DFT results

an intermediate of the gas-phase ligand exchange Cu(dmap)2 + SiH3N(CH3)2 → Cu(N(CH3)2)(dmap) + SiH3OCH(CH2N(CH3)2)(CH3) (doublet, with both the old and the new bonds; dmap: 1-dimethylamino-2-propoxide) was studied in ωB97X-D3(BJ), where its S_rel (298 K, 1 bar, separated reactants as zero) equals -208.0 J/(mol K), its Hirshfeld fragment charge (first reactant) equals 0.15 e and its total spin population on the atoms of the first reactant equals 0.92. Within DD-PBE0 on HSE06 geometries, substitutional Ga paired with substitutional S (Ga(Ge)–S(Ge)) in Ge (at the measured lattice, charge 0, spin 1/2, about C3v symmetry, nucleus: Ge with 4 Ge at 2.45 to 2.46 Å, 2.45 Å from the atom with the most spin, mean of 6 alike) (remark: the cell is far too small for this state; sensitive to the k-mesh) is found to have an integrated spin magnetization in the atom's Voronoi volume of 0.014 electrons.